Calculated properties

[r²SCAN+rVV10] Cd2TeS (space group P-4m2, #115): magnetization M = 0.00 Bohr magnetons per atom
[r2SCAN] NdLaNa2Te4 (space group Cm, #8) (remark: 4f moments left out): magnetization M = 0.00 Bohr magnetons per atom
[r2SCAN] VTaO4 (space group I41md, #109): magnetization M = 0.33 Bohr magnetons per atom
[LDA] Sn2YLuBaSe (space group Pmmn, #59): magnetization M = 0.00 Bohr magnetons per atom
[r2SCAN] Hf16Li8N21 (space group C2/m, #12): magnetization M = 0.00 Bohr magnetons per atom
[r²SCAN+U+rVV10] Ni(NO3)2·2H2O (space group P21/c) (remark: the magnetic order is undecided): magnetization M = 0.13 Bohr magnetons per atom
[r²SCAN+rVV10] Ba2Ge5N8 (space group Pmn21, #31): magnetization M = 0.00 Bohr magnetons per atom
[r2SCAN] LiZr2N3 (space group C2/c): magnetization M = 0.00 Bohr magnetons per atom
[r²SCAN+rVV10] In6Mg25PbAg8Te40 (space group P-4, #81): magnetization M = 0.00 Bohr magnetons per atom
[r2SCAN] Zn3CdS4 (space group I-42m, #121): magnetization M = 0.00 Bohr magnetons per atom
[r²SCAN+rVV10] K2Nd18Te21 (space group P-3) (remark: 4f moments left out): magnetization M = 0.00 Bohr magnetons per atom
[r2SCAN] GaBeBr3 (space group P21/c, #14): magnetization M = 0.00 Bohr magnetons per atom
[r2SCAN] Ac2O2Te (space group I4/mmm, #139): magnetization M = 0.00 Bohr magnetons per atom
[HSE06+D3] Li4GaAl3Te4Se4 (space group P1): magnetization M = 0.00 Bohr magnetons per atom
[r²SCAN+rVV10] Ca2Sn (space group Pnma): magnetization M = 0.00 Bohr magnetons per atom
[r²SCAN+U] Mo3Ni2Li2O12 (space group C2/c, #15): magnetization M = 0.00 Bohr magnetons per atom
[r2SCAN] Cd3Zr2 (space group I4/mmm, #139) (remark: the magnetic order is undecided): magnetization M = 0.29 Bohr magnetons per atom
[r²SCAN+rVV10] Hf3Te4 (space group P63/m, #176): magnetization M = 0.00 Bohr magnetons per atom
[r²SCAN+rVV10] K8H3O (space group P4/nmm, #129): magnetization M = 0.03 Bohr magnetons per atom
[r2SCAN] Zn6Mg7TlTe7Se7 (space group R3, #146): magnetization M = 0.00 Bohr magnetons per atom
[r2SCAN] GaMo6Si11 (space group P21/m, #11): magnetization M = 0.00 Bohr magnetons per atom
[r2SCAN] HfSiO (space group P4/nmm): magnetization M = 0.00 Bohr magnetons per atom
[r2SCAN] Cr7FeN8 (space group P2/m, #10): magnetization M = 0.00 Bohr magnetons per atom
[PBE0] PdMg7Ca24O32 (space group C2/m, #12): magnetization M = 0.03 Bohr magnetons per atom